Relaxed structures from a DFT study of interstitial O near the interface of SiO2 on Si0.75Ge0.25(001) strained to Si

They can include metastable forms and reference structures, such as a clean host or a free molecule. Learned potentials proposed many of the starting structures, and made any amorphous part.

A periodic cell (Ge40H12O139Si226), relaxed in HSE06:
417
Lattice="10.8886 10.8886 0 -10.8886 10.8886 0 0.5327 0.1803 30.2467" pbc="T T T"
O 2.735 8.349 0.051
O -8.066 8.198 0.173
O -2.513 2.762 0.265
Si 1.486 7.326 0.33
O -2.545 13.59 0.262
Si -6.948 9.322 0.642
Si 3.914 9.37 0.604
Si 4.408 15.019 0.643
Si 1.663 17.993 0.609
Si -9.588 12.174 0.711
Si 1.282 12.183 0.721
Si -6.354 14.909 0.691
Si -1.422 3.868 0.835
O 2.082 5.906 0.812
Si -3.427 7.383 0.782
Si -1.75 9.127 0.753
Si -3.602 12.427 0.764
Si 7.29 12.505 0.751
Si -1.443 14.67 0.847
Si -3.433 18.274 0.78
Si -1.736 20.009 0.757
Si 5.555 8.21 1.92
Si 2.823 16.314 1.861
Si 2.987 5.218 1.993
Si -2.57 5.545 2.012
Si -5.301 8.206 1.952
Si 0.086 8.253 1.952
Si -8.061 10.923 1.984
Si 2.831 10.953 1.982
Si 5.703 13.677 2.05
Si -2.564 16.414 1.983
Si 0.099 19.098 1.976
Si 0.076 2.646 2.15
Si -2.58 10.844 2.105
Si 8.297 10.873 2.086
Si -5.12 13.582 2.107
Si 0.056 13.509 2.189
Si -6.68 6.785 3.266
Si 4.231 6.784 3.285
Si 1.487 9.561 3.336
Si -6.656 12.267 3.342
Si 4.23 12.314 3.32
Si 1.513 14.965 3.323
Si 1.545 3.994 3.396
Si -3.889 4.162 3.415
Si -1.149 6.814 3.368
Si -4.016 9.541 3.412
Si -9.412 9.553 3.351
Si 6.845 9.562 3.378
Si -3.861 15.032 3.42
Si -1.184 17.699 3.378
Si -1.264 12.173 3.523
Si 9.628 12.201 3.489
Si -8.013 8.174 4.665
Si -2.56 8.184 4.711
Si 2.875 8.174 4.66
Si 2.888 13.657 4.715
Si -2.598 19.084 4.695
Si -2.567 2.764 4.778
Ge 0.172 5.406 4.756
Ge 0.14 10.823 4.836
Ge -5.359 10.893 4.8
Ge 5.518 10.921 4.777
Si -7.982 13.589 4.775
Si -2.556 13.643 4.802
Ge -5.332 16.331 4.758
Ge 0.149 16.305 4.76
Ge 5.537 16.349 4.753
Ge 0.124 21.728 4.823
Ge -3.926 6.841 6.146
Ge 1.549 6.83 6.136
Si -6.721 9.492 6.146
Si 4.165 9.51 6.129
Ge 1.541 17.721 6.135
Si -1.209 4.064 6.171
Si -1.261 9.482 6.189
Ge -9.365 12.248 6.186
Ge -3.949 12.294 6.184
Ge 1.531 12.286 6.15
Ge 6.94 12.3 6.17
Si -6.678 14.964 6.168
Si -1.205 14.952 6.185
Si 4.199 14.977 6.158
Ge -3.93 17.732 6.151
Si -1.278 20.377 6.169
Si -2.569 5.424 7.52
Si 2.884 5.442 7.547
Si -5.332 8.192 7.532
Si 0.124 8.154 7.53
Si 5.547 8.201 7.523
Si -2.581 10.883 7.549
Si 2.858 10.872 7.529
Si 8.3 10.885 7.541
Si 5.556 13.651 7.544
Si -2.569 16.318 7.523
Si 2.878 16.336 7.547
Si 0.113 19.05 7.519
Si 0.132 2.727 7.56
Si -8.03 10.847 7.553
Si -5.327 13.645 7.559
Si 0.14 13.617 7.562
Si 1.524 4.066 8.892
Si -1.231 6.793 8.876
Si 4.211 6.837 8.905
Si -3.961 9.533 8.893
Si 1.49 9.511 8.879
Si 6.924 9.535 8.887
Si -6.698 12.269 8.87
Si -1.243 12.263 8.913
Si 4.193 12.274 8.863
Si 9.639 12.261 8.911
Si -3.923 14.971 8.897
Si 1.526 14.958 8.896
Si 6.961 14.968 8.892
Si -1.231 17.687 8.875
Si 4.212 17.721 8.909
Si 1.482 20.385 8.89
Si -2.588 8.158 10.219
Si -2.59 19.05 10.217
Ge 0.125 5.408 10.266
Si 2.853 8.199 10.275
Ge -5.353 10.913 10.267
Ge 0.118 10.86 10.283
Ge 5.534 10.916 10.263
Si -8.001 13.623 10.27
Si -2.582 13.634 10.295
Si 2.891 13.624 10.27
Si 8.301 13.631 10.293
Ge -5.304 16.331 10.28
Ge 0.124 16.3 10.266
Ge 5.584 16.326 10.282
Si 2.851 19.078 10.282
Ge 0.113 21.748 10.284
Si -1.283 9.475 11.632
Si 9.602 9.474 11.634
Si -1.229 4.066 11.691
Ge -3.909 6.829 11.693
Ge 1.517 6.793 11.678
Si -6.723 9.57 11.67
Si 4.168 9.572 11.669
Ge -9.353 12.254 11.672
Ge -3.993 12.306 11.707
Ge 1.539 12.255 11.672
Ge 6.894 12.304 11.709
Si -6.662 14.959 11.677
Si -1.227 14.957 11.693
Si 4.228 14.956 11.682
Ge -3.908 17.719 11.693
Ge 1.516 17.675 11.686
Si 0.149 2.717 13.033
Si 0.048 8.113 13.007
Si -5.339 8.236 12.986
Si 5.551 8.237 12.985
Si -2.653 10.818 12.979
Si 8.234 10.816 12.983
Si 0.151 13.606 13.032
Si 0.046 19 13.009
Si -2.551 5.426 13.088
Si 2.921 5.424 13.061
Si -8.027 10.9 13.127
Si 2.863 10.901 13.127
Si -2.55 16.316 13.088
Si 2.92 16.307 13.067
Si -5.356 13.678 13.158
Si 5.532 13.674 13.162
Si -1.273 12.177 14.237
Si 9.615 12.176 14.239
Si 1.425 9.438 14.312
Si 1.424 20.326 14.313
Si 1.556 4.048 14.39
Si 4.265 6.887 14.359
Si -4.01 9.526 14.408
Si 6.878 9.522 14.413
Si 1.556 14.93 14.396
Si 4.262 17.775 14.36
Si -1.248 6.803 14.484
Si -6.712 12.311 14.547
Si -3.91 15.023 14.492
Si 6.978 15.021 14.492
Si -1.249 17.69 14.488
Si 4.175 12.308 14.553
Si 0.01 10.758 15.582
Si 10.898 10.757 15.584
Si 2.808 8.158 15.693
Si -2.51 13.535 15.68
Si 8.377 13.534 15.682
Si 2.807 19.046 15.696
Ge 0.205 5.411 15.787
Ge -5.121 5.746 15.831
Ge 5.772 5.749 15.834
Si -2.634 8.215 15.792
Si 8.253 8.211 15.799
Ge 0.204 16.294 15.79
Si 3.014 2.971 15.935
Ge -5.307 10.919 15.882
Ge 5.58 10.913 15.887
Si 3.01 13.853 15.943
O 1.062 0.884 16.319
O 1.059 11.775 16.318
Si -0.814 3.624 16.953
Si -0.816 14.508 16.961
Si 4.202 4.605 17.066
Si 1.81 6.572 17.102
Si -6.927 9.622 17.077
Si 3.96 9.615 17.082
Si -1.484 9.755 17.071
Si 9.405 9.752 17.073
Si -3.591 12.055 17.128
Si 7.297 12.051 17.129
Si 4.199 15.49 17.066
Si 1.808 17.458 17.104
Si 0.805 2.021 17.443
O 2.312 2.632 17.434
O 2.308 13.514 17.444
Ge -3.965 7.185 17.494
Ge 6.926 7.181 17.509
Si 0.801 12.901 17.453
O 3.021 5.605 17.629
O -2.523 10.909 17.624
O 8.367 10.908 17.625
O 3.019 16.491 17.63
H 3.026 10.546 17.771
H -7.86 10.552 17.767
H -1.256 4.007 18.304
O -5.872 14.873 18.329
H -1.271 14.897 18.307
O 5.014 14.869 18.329
O 1.092 7.216 18.411
O -0.901 8.963 18.384
O -4.085 12.917 18.421
O 6.798 12.91 18.422
O 1.085 18.096 18.412
O -0.904 19.848 18.386
Si -5.563 8.579 18.608
Si 5.323 8.573 18.617
O 0.31 1.268 18.783
O 0.309 12.13 18.786
O -3.348 4.478 19.126
Si -0.264 7.678 19.144
Si -4.58 14.299 19.097
Si 6.314 14.3 19.088
O -1.305 6.425 19.171
O -3.355 15.369 19.161
O -1.309 17.315 19.195
Si -0.266 18.566 19.15
Si -2.882 6.028 19.361
Si -2.886 16.918 19.392
O -4.967 9.863 19.458
O 5.914 9.865 19.458
O -6.168 7.557 19.746
O 4.73 7.553 19.765
Si 0.022 1.267 20.366
Si 0.028 12.142 20.372
O 0.146 8.154 20.632
O -5.07 13.99 20.587
O 5.84 14.009 20.587
O 0.155 19.051 20.631
O -1.561 12.09 20.737
O 9.321 12.086 20.721
O 0.649 2.624 20.942
O -3.144 6.326 20.945
O 0.672 13.501 20.923
Si -5.261 10.416 20.956
Si 5.625 10.423 20.954
O -10.197 10.799 20.96
O 0.686 10.785 20.98
O -6.261 11.678 21.021
O 4.644 11.699 21.017
O -3.142 17.219 20.98
O 3.26 13.883 21.245
O -7.649 13.861 21.251
Si -6.339 7.678 21.356
Si 4.55 7.69 21.373
Si -6.191 13.234 21.461
Si 4.716 13.254 21.459
Si 0.019 9.441 21.598
O -3.864 10.916 21.566
O 7.031 10.895 21.564
Si 0.038 20.345 21.59
O 1.591 4.975 21.677
O 3.035 7.274 21.74
O 1.584 15.864 21.662
O 3.032 18.162 21.725
Si 1.775 3.356 21.826
O -5.957 9.2 21.778
O 4.91 9.22 21.779
O -1.563 9.714 21.824
O 9.347 9.723 21.837
Si -2.307 11.148 21.837
Si 8.585 11.148 21.831
Si 1.786 14.246 21.811
O -5.375 6.669 22.154
O 5.524 6.707 22.191
Si -3.876 6.128 22.38
Si -3.878 17.018 22.414
Si 2.333 6.088 22.584
Si 2.325 16.979 22.568
O -3.895 4.58 22.869
O -3.931 15.463 22.875
O 0.724 9.153 23.011
O -5.686 13.424 22.986
O 5.224 13.44 22.984
O 0.774 20.066 22.988
O 1.535 2.825 23.329
O -2.15 11.827 23.285
O 8.729 11.846 23.27
O 1.543 13.711 23.311
O 3.478 5.274 23.384
O 3.468 16.161 23.367
O -3.194 7.018 23.547
O -3.191 17.863 23.612
O 1.345 6.713 23.686
O 1.338 17.61 23.669
Si -4.699 14.394 23.828
Si 6.214 14.409 23.825
H 1.965 3.249 24.075
H 1.988 14.127 24.053
Si 0.634 8.066 24.197
Si 0.652 18.98 24.171
O -0.884 7.701 24.523
O -0.88 18.657 24.47
Si -2.803 12.103 24.726
Si 8.097 12.109 24.721
O -3.68 13.456 24.651
O 7.219 13.466 24.662
Si 3.925 5.13 24.918
Si -2.352 7.222 24.912
O -5.567 15.222 24.914
O 5.339 15.256 24.892
Si 3.923 16.017 24.898
Si -2.308 18.133 24.94
O -3.714 10.821 25.16
O 7.187 10.827 25.161
O 1.325 8.653 25.513
O 1.334 19.555 25.496
O 2.736 4.252 25.591
O 4.097 6.58 25.589
O 2.754 15.102 25.559
O 4.051 17.469 25.575
O -2.301 5.79 25.684
O 9.345 12.34 25.722
O -1.578 12.35 25.749
O -2.156 16.739 25.762
O -2.964 8.378 25.878
O 7.964 8.4 25.903
O 5.455 8.842 26.01
O -5.472 8.852 25.957
H -8.077 10.635 26.076
H 2.823 10.612 26.07
Si -4.025 9.573 26.152
Si 6.893 9.587 26.171
O 0.736 2.769 26.449
O 0.745 13.605 26.391
Si -8.767 9.474 26.649
Si -6.369 7.688 26.658
Si 4.548 7.674 26.692
Si 2.129 9.46 26.656
Si -0.755 2.261 26.87
Si 2.011 3.651 26.904
Si -0.746 13.15 26.869
Si 2.022 14.474 26.854
O -1.613 3.605 27.186
Si -2.006 5.18 27.154
O -1.544 14.524 27.214
Si -1.926 16.104 27.232
O -7.672 8.428 27.268
O 3.231 8.417 27.271
O 3.091 13.523 27.599
O -7.803 13.594 27.65
O -3.983 10.2 27.653
O 6.943 10.238 27.66
O -5.598 15.056 27.692
O 5.226 15.092 27.658
O 1.598 4.888 27.848
O -0.783 6.048 27.772
O 5.366 6.846 27.834
O -5.524 6.878 27.786
O 1.092 10.003 27.776
O 1.612 15.693 27.817
O 1.075 20.885 27.768
O -0.716 16.935 27.947
O -3.338 5.374 28.038
O -5.556 12.34 27.968
O 5.374 12.389 27.97
O -0.551 12.104 28.098
O 10.322 12.097 28.094
O -3.297 16.285 28.057
Si -6.325 13.727 28.284
Si 4.546 13.744 28.26
Si 5.978 16.37 28.334
Si -4.872 16.346 28.374
Si 0.49 5.696 28.705
Si -4.75 11.143 28.722
Si 6.179 11.193 28.72
Si 0.129 10.802 28.798
Si 11.012 10.8 28.796
Si 0.574 16.438 28.799
O 1.144 7.073 29.256
O -0.971 9.784 29.425
O 9.925 9.769 29.427
O 1.386 17.63 29.526
H -3.162 7.292 29.599
O -5.783 10.214 29.556
O 5.144 10.278 29.561
H -3.159 18.203 29.592
O -3.684 11.858 29.697
O 7.252 11.918 29.676
O 4.413 14.035 29.849
O -0.038 4.702 29.859
O -6.409 13.972 29.881
O 0.026 15.368 29.866
O 5.748 16.281 29.94
H 2.407 2.403 29.994
H 2.366 13.313 30.002
O -5.082 16.222 29.983
O -9.929 11.277 30.088
O 0.96 11.27 30.099

A periodic cell (Ge40H12O139Si226, charge -1, net moment 1 μB), relaxed in HSE06:
417
Lattice="10.8886 10.8886 0 -10.8886 10.8886 0 0.5327 0.1803 30.2467" pbc="T T T"
O -0.895 6.29 0.104
O -8.067 8.194 0.18
O 2.906 8.196 0.212
O 8.33 13.447 0.232
O -2.563 13.616 0.271
Si 1.735 7.083 0.557
Si -3.502 7.523 0.631
Si 4.442 15.016 0.644
Si 1.675 17.981 0.617
Si -1.406 3.619 0.707
Si -1.728 9.161 0.714
Si -6.953 9.321 0.658
Si 3.978 9.341 0.655
Si -9.598 12.144 0.734
Si 1.32 12.193 0.731
Si -6.475 15.05 0.661
Si 7.238 12.369 0.787
Si -3.647 12.475 0.771
Si -3.414 18.259 0.799
Si -1.721 19.984 0.771
Si -1.439 14.67 0.855
Si -2.02 5.832 1.216
Si 2.842 5.444 1.896
Si 0.132 8.215 1.887
Si 2.841 16.299 1.86
Si -5.305 8.212 1.956
Si 5.611 8.211 1.972
Si -8.067 10.908 1.999
Si 2.848 10.935 1.992
Si -2.558 16.404 2.003
Si 0.112 19.079 1.99
Si 8.309 10.812 2.139
Si -2.583 10.877 2.087
Si 5.714 13.644 2.054
Si -5.21 13.67 2.061
Si 0.061 2.589 2.187
Si 0.057 13.496 2.191
Si -1.203 6.799 3.248
Si 1.517 4.063 3.31
Si -6.656 6.763 3.262
Si 4.226 6.79 3.287
Si 1.475 9.544 3.315
Si -6.673 12.294 3.324
Si 4.232 12.298 3.334
Si 1.523 14.951 3.32
Si -9.394 9.523 3.367
Si 6.879 9.526 3.447
Si -4.019 9.563 3.39
Si -3.888 15.032 3.414
Si -1.175 17.686 3.395
Si -3.861 4.037 3.468
Si 9.644 12.143 3.531
Si -1.275 12.179 3.527
Si -2.576 8.162 4.645
Ge -5.309 5.431 4.726
Ge 0.113 5.419 4.688
Si -7.991 8.146 4.671
Si 2.869 8.179 4.655
Si -8.012 13.643 4.715
Si 2.892 13.644 4.721
Si -2.572 19.056 4.744
Si -2.543 2.694 4.83
Ge 0.139 10.814 4.818
Ge -5.366 10.914 4.777
Ge 5.52 10.906 4.793
Si -2.572 13.646 4.795
Ge -5.339 16.343 4.759
Ge 0.163 16.289 4.764
Ge 0.148 21.685 4.854
Ge -3.917 6.838 6.124
Ge 1.517 6.815 6.095
Si -6.711 9.498 6.132
Si -1.27 9.456 6.146
Si 4.158 9.498 6.137
Ge 1.524 12.272 6.147
Si -6.691 14.965 6.15
Ge 1.554 17.704 6.141
Si -1.201 4.063 6.163
Ge -9.356 12.272 6.158
Ge -3.955 12.292 6.179
Ge 6.937 12.258 6.211
Si -1.211 14.945 6.182
Si 4.216 14.963 6.151
Ge -3.931 17.714 6.171
Si -1.257 20.352 6.207
Si -2.567 5.421 7.507
Si 2.864 5.442 7.523
Si 0.116 8.146 7.508
Si -5.326 8.188 7.514
Si 5.545 8.194 7.53
Si -8.025 10.86 7.531
Si -2.581 10.864 7.522
Si 2.855 10.867 7.531
Si -5.337 13.645 7.547
Si -2.565 16.305 7.535
Si 2.892 16.321 7.547
Si 0.133 19.028 7.541
Si 0.138 2.727 7.553
Si 8.311 10.857 7.571
Si 0.136 13.608 7.556
Si 5.56 13.642 7.552
Si 1.527 4.063 8.887
Si -1.23 6.789 8.866
Si 4.197 6.827 8.894
Si -3.956 9.524 8.881
Si 1.482 9.501 8.867
Si 6.923 9.515 8.905
Si -1.249 12.247 8.898
Si -6.695 12.266 8.865
Si 4.19 12.267 8.866
Si 9.647 12.26 8.911
Si 1.528 14.945 8.89
Si -3.929 14.959 8.896
Si 6.967 14.967 8.888
Si -1.226 17.672 8.887
Si 4.219 17.719 8.9
Si 1.496 20.392 8.884
Si -2.585 8.152 10.213
Si -2.587 19.035 10.228
Ge 0.125 5.404 10.259
Si 2.847 8.193 10.269
Ge -5.349 10.906 10.258
Ge 0.114 10.851 10.275
Ge 5.534 10.909 10.266
Si -7.999 13.619 10.266
Si -2.585 13.619 10.287
Si 2.889 13.617 10.271
Si 8.305 13.629 10.291
Ge -5.312 16.325 10.273
Ge 0.132 16.286 10.27
Ge 5.589 16.325 10.277
Si 2.86 19.079 10.275
Ge 0.12 21.745 10.282
Si -1.284 9.469 11.63
Si 9.607 9.471 11.633
Si -1.227 4.064 11.689
Ge -3.906 6.826 11.691
Ge 1.515 6.787 11.675
Si -6.716 9.566 11.668
Si 4.163 9.565 11.666
Ge 1.535 12.246 11.668
Ge -9.349 12.252 11.672
Ge -3.993 12.297 11.705
Ge 6.895 12.302 11.706
Si -1.228 14.944 11.688
Si -6.662 14.953 11.678
Si 4.23 14.954 11.677
Ge -3.915 17.707 11.694
Ge 1.522 17.675 11.68
Si 0.151 2.715 13.031
Si 0.049 8.108 13.005
Si -5.335 8.232 12.986
Si 5.548 8.233 12.985
Si -2.653 10.811 12.979
Si 8.235 10.813 12.98
Si 0.151 13.598 13.031
Si 0.051 18.997 13.006
Si -2.548 5.424 13.087
Si 2.92 5.42 13.06
Si -8.023 10.896 13.125
Si 2.861 10.895 13.125
Si -2.552 16.306 13.085
Si 2.925 16.307 13.064
Si -5.355 13.671 13.157
Si 5.534 13.673 13.159
Si -1.274 12.172 14.237
Si 9.617 12.174 14.236
Si 1.425 9.433 14.312
Si 1.428 20.322 14.312
Si 1.556 4.045 14.391
Si 4.263 6.883 14.36
Si -4.009 9.521 14.412
Si 6.878 9.52 14.41
Si 1.558 14.929 14.389
Si 4.267 17.772 14.361
Si -1.246 6.801 14.484
Si -6.712 12.305 14.55
Si 4.176 12.306 14.548
Si -3.912 15.018 14.493
Si 6.979 15.02 14.491
Si -1.25 17.687 14.481
Si 0.011 10.756 15.581
Si 10.9 10.754 15.581
Si 2.808 8.155 15.696
Si -2.513 13.53 15.681
Si 8.38 13.532 15.677
Si 2.809 19.043 15.697
Ge 0.207 5.409 15.789
Ge -5.114 5.747 15.835
Ge 5.771 5.747 15.834
Si -2.631 8.212 15.794
Si 8.252 8.207 15.796
Ge 0.206 16.294 15.782
Si 3.013 2.967 15.936
Ge -5.308 10.912 15.888
Ge 5.581 10.914 15.886
Si 3.014 13.855 15.938
O 1.061 0.883 16.317
O 1.062 11.775 16.313
Si -0.815 3.622 16.953
Si -0.816 14.511 16.952
Si 4.202 4.601 17.065
Si 1.81 6.571 17.107
Si -6.925 9.611 17.086
Si 3.962 9.615 17.082
Si -1.481 9.754 17.07
Si 9.405 9.75 17.069
Si -3.592 12.051 17.133
Si 7.3 12.053 17.127
Si 4.204 15.491 17.067
Si 1.808 17.454 17.102
Si 0.802 2.017 17.444
O 2.31 2.628 17.435
Si 0.801 12.906 17.443
O 2.309 13.518 17.437
Ge -3.954 7.182 17.504
Ge 6.925 7.182 17.51
O 3.021 5.602 17.63
O -2.521 10.907 17.625
O 8.367 10.906 17.622
O 3.02 16.489 17.629
H -7.859 10.541 17.775
H 3.027 10.547 17.767
H -1.265 4.006 18.301
O -5.871 14.867 18.326
H -1.265 14.9 18.299
O 5.021 14.872 18.331
O 1.095 7.215 18.417
O -0.899 8.962 18.38
O -4.087 12.911 18.426
O 6.81 12.92 18.418
O 1.082 18.091 18.41
O -0.904 19.845 18.381
Si -5.552 8.574 18.617
Si 5.323 8.576 18.62
O 0.302 1.258 18.779
O 0.303 12.144 18.778
O -3.345 4.487 19.147
Si -4.578 14.298 19.097
Si 6.321 14.305 19.093
O -3.352 15.366 19.147
O -1.299 6.429 19.185
Si -0.26 7.684 19.151
O -1.312 17.317 19.199
Si -0.266 18.565 19.15
Si -2.876 6.035 19.387
Si -2.888 16.914 19.393
O -4.964 9.871 19.452
O 5.912 9.87 19.459
O -6.129 7.551 19.768
O 4.731 7.556 19.766
Si 0.026 1.268 20.366
Si 0.03 12.162 20.365
O 0.147 8.175 20.632
O -5.067 14.005 20.59
O 5.843 14.004 20.588
O 0.159 19.055 20.628
O -1.557 12.114 20.736
O 9.327 12.089 20.729
O 0.662 2.628 20.921
Si -5.256 10.433 20.948
O 0.678 13.524 20.908
O -3.13 6.339 20.971
Si 5.63 10.424 20.961
O -10.19 10.801 20.959
O 0.692 10.806 20.967
O -6.257 11.693 21.004
O 4.648 11.699 21.028
O -3.15 17.201 20.98
O 3.262 13.884 21.24
O -7.646 13.875 21.251
Si -6.311 7.691 21.377
Si 4.547 7.69 21.376
Si -6.19 13.246 21.462
Si 4.719 13.256 21.465
Si 0.029 9.466 21.597
O -3.856 10.932 21.55
O 7.039 10.893 21.563
Si 0.045 20.348 21.591
O 1.582 4.981 21.663
O 3.03 7.277 21.734
O 1.599 15.879 21.657
O 3.059 18.169 21.732
Si 1.774 3.365 21.825
O -5.95 9.223 21.778
O 4.914 9.22 21.78
O -1.551 9.744 21.831
O 9.355 9.726 21.84
Si -2.304 11.174 21.838
Si 8.592 11.151 21.841
Si 1.792 14.26 21.805
O -5.34 6.71 22.2
O 5.522 6.706 22.191
Si -3.846 6.143 22.419
Si -3.884 17.013 22.42
Si 2.316 6.096 22.579
Si 2.345 16.986 22.57
O -3.889 4.585 22.871
O -3.945 15.463 22.892
O 0.751 9.185 22.998
O -5.683 13.417 22.986
O 5.221 13.455 22.988
O 0.787 20.066 22.985
O 1.522 2.825 23.316
O 8.733 11.846 23.278
O -2.167 11.864 23.28
O 1.539 13.723 23.301
O 3.453 5.283 23.383
O 3.484 16.158 23.362
O -3.148 7 23.597
O -3.18 17.864 23.601
O 1.306 6.729 23.655
O 1.36 17.617 23.672
Si -4.723 14.399 23.847
Si 6.22 14.416 23.83
H 1.913 3.245 24.09
H 1.975 14.136 24.051
Si 0.652 8.102 24.192
Si 0.665 18.984 24.174
O -0.873 7.804 24.543
O -0.867 18.651 24.457
Si -2.808 12.121 24.733
Si 8.093 12.107 24.732
O -3.698 13.469 24.674
O 7.217 13.464 24.658
Si 3.869 5.117 24.929
O -5.61 15.22 24.914
O 5.352 15.268 24.897
Si 3.937 16.028 24.897
Si -2.3 18.138 24.931
Si -2.308 7.249 24.966
O 7.165 10.826 25.14
O -3.707 10.831 25.16
O 1.399 8.678 25.477
O 1.342 19.562 25.498
O 2.68 4.237 25.574
O 4.046 6.571 25.593
O 2.769 15.117 25.562
O 4.06 17.485 25.559
O 9.317 12.323 25.749
O -1.568 12.372 25.737
O -2.189 5.844 25.757
O -2.15 16.75 25.761
O -2.964 8.401 25.911
O 7.974 8.411 25.881
O 5.452 8.815 25.925
O -5.471 8.863 25.968
Si 6.873 9.574 26.134
H -8.074 10.636 26.108
H 2.857 10.651 26.061
Si -4.028 9.594 26.168
O 0.729 2.701 26.416
O 0.767 13.62 26.366
Si 2.171 9.489 26.639
Si -6.36 7.688 26.661
Si 4.543 7.675 26.663
Si -8.766 9.471 26.667
Si -0.759 2.258 26.883
Si 1.931 3.681 26.92
Si -0.725 13.171 26.851
Si 2.04 14.482 26.856
O -1.613 3.605 27.183
Si -1.914 5.207 27.234
O -1.522 14.543 27.2
Si -1.919 16.117 27.232
O -7.67 8.416 27.273
O 3.271 8.464 27.271
O 3.051 2.736 27.634
O 6.894 10.196 27.634
O 3.111 13.537 27.605
O 1.107 10.022 27.736
O -4.015 10.251 27.654
O -5.598 15.074 27.684
O 5.268 15.075 27.663
O 1.454 4.885 27.802
O -5.518 6.859 27.776
O 5.408 6.869 27.779
O 1.613 15.693 27.822
O 1.068 20.859 27.786
O -0.734 6.026 27.931
O -0.709 16.947 27.949
O -5.605 12.378 28.02
O 5.378 12.367 27.987
O -3.306 5.387 28.052
O -0.516 12.139 28.082
O 10.301 12.068 28.097
O -3.289 16.282 28.06
Si 4.573 13.738 28.265
Si -6.381 13.777 28.284
Si 6.016 16.365 28.333
Si -4.871 16.368 28.351
Si 6.133 11.124 28.717
Si -4.782 11.177 28.739
Si 0.175 10.836 28.771
Si 11.001 10.789 28.804
Si 0.576 16.44 28.804
Si 0.474 5.624 29.019
O 1.804 6.586 29.411
H -3.334 7.676 29.439
O -0.936 9.845 29.401
O 9.921 9.752 29.444
O 5.078 10.211 29.53
O 1.394 17.625 29.534
O -5.791 10.225 29.576
H -3.159 18.197 29.614
O 0.106 4.128 29.696
O 7.195 11.756 29.739
O -3.703 11.885 29.705
O 4.45 14.028 29.854
O -6.492 14.081 29.873
O 0.022 15.372 29.87
O 5.766 16.284 29.941
H 2.426 2.369 30.038
O 1.041 11.308 30.043
O -5.102 16.292 29.96
O -9.939 11.256 30.1
H 2.41 13.378 30.072
